We ran DFT (PBEsol) on the band of the antisymmetric C-H stretch of CH3 bonded to O (4 modes per cell) at the reacting site after the step O-H* + Si(nPr)(OMe)3 → O-Si(nPr)(OMe)2* + MeOH on a-SiO₂ with 4.1 surface OH sites per nm² (1.5 nm² cell) (remark: not checked against measurements; one small patch, and a learned potential made the glass; the product may have lower forms) and found that its infrared intensity (per cell, field normal to the surface) is 12 km/mol.
We ran rev-vdW-DF2 on the band of the Hf-N stretch of N bonded to two C and Hf (mixed with the rock of CH3 bonded to N; 2 modes per cell) at the reacting site after the step Si-H* + HfCp(NMe2)3 → Si-Hf(C5H5)(NMe2)2* + HNMe2 on Si(100)-(2×1), with one H on each dimer atom (1.2 nm² cell) (remark: not checked against measurements; the product may have lower forms) and found that its infrared intensity (per cell, field normal to the surface) is 0.7 km/mol.